First-principles data

The (110) surface of Cs2KCrBr6 in Fm-3m (11.8 Å film) was studied in HSE06, where its conduction band minimum below the vacuum level equals 3.98 eV. the ILaNiO6(11-20) surface in P312, trigonal (5.2 Å film) was studied in PBEsol, where its conduction band minimum below the vacuum level equals 5.75 eV. Within vdW-DF2, the (11-20) surface of Pb2SnSTe2 in P-3m1 (8.8 Å film) is found to have a conduction band minimum below the vacuum level of 3.76 eV. the CdPb4S5(1 0 0) surface in Immm, orthorhombic (4.1 Å film) was studied in PBEsol (remark: doubtful: the cells may differ in a second way, such as a distortion that only some of them made, so their differences needn't come from the stated change), where its conduction band minimum below the vacuum level equals 3.22 eV. Within sX-LDA, the Pb2SSe3Sn2(1 1 0) surface in P4mm, tetragonal (11.9 Å film) is found to have a conduction band minimum below the vacuum level of 3.59 eV. Within PBEsol, the Mg8SiSn3(1 1 1) surface in Pm-3m, cubic (3.8 Å film) is found to have a conduction band minimum below the vacuum level of 3.24 eV. The (010) surface of Rb2Au2SeTe in Amm2 (3.5 Å film) was studied in SG4 (remark: doubtful: the cells may differ in a second way, such as a distortion that only some of them made, so their differences needn't come from the stated change), where its conduction band minimum below the vacuum level equals 2.42 eV. Within TM, the AlGeP(11-20) surface in P3m1, trigonal (3.9 Å film) is found to have a conduction band minimum below the vacuum level of 4.12 eV. Within HSE06, the (100) surface of Fr2HgF2Cl2 in I4/mmm (9.9 Å film) is found to have a conduction band minimum below the vacuum level of 2.47 eV. A (010) film of CaPb2Te3 (about 10 Å thick, with Zn for the outermost Ca) was studied in WC, where its conduction band minimum below the vacuum level equals 4.54 eV. Within r2SCAN, the HgSeTeZn(1 0 0) surface in Pmn2_1, orthorhombic (8.5 Å film) is found to have a conduction band minimum below the vacuum level of 4.03 eV. Within rMS-RPBEl, the AuSbSe3Sr(0 1 0) surface in P2_1/m, monoclinic (6.0 Å film) is found to have a conduction band minimum below the vacuum level of 3.60 eV.